First-principles data

| Formula | Space group | System | Method | Remark | Result |
|---|---|---|---|---|---|
| CoSi2 | Fm-3m | (111) cleavage with Ga replacing Si atoms at the fracture plane, fluorite (C1) structure, 2.05 Ga atoms/nm², i.e. 1 per 4 primitive cells of the cleavage plane, no net charge in the cell, fracture between atomic planes separated by 1.53 Å, both surfaces terminated by Si | DFT (r2SCAN) | - | rigid separation energy in the large-separation limit 3.348 J m⁻² |
| GaN with dual cation substitution by Zn (8.33%) and Zr (8.33%) in the layered-hexagonal (h-BN-type) phase, layers held planar | - | pinned to the wurtzite polymorph's (0001) surface mesh, biaxial in-plane strain of -2%, cation disorder from a single Ga40Zn4Zr4N48 SQS | HSE06 on r²SCAN+rVV10 geometries | not checked against measurements | valence band offset (this phase's VBM minus the wurtzite film's, aligned on the anions) 0.07 eV; conduction-band minimum (CBM) position vs. that of the WZ film, with energies lined up at the anions -0.04 eV |